Computed values

Calculations on Br6 Cs2 Pb1 Sn1 (space group P4/m, #83) with hybrid DFT (HSE06) yield a volumetric mass density of 4.390 g/cm³, a ⟨d_NN⟩ of 3.123 angstrom, a mean bond length at the Pb site for 6-fold coordination of 3.000 angstrom and a mean bond length at the Sn site for 6-fold coordination of 2.960 angstrom.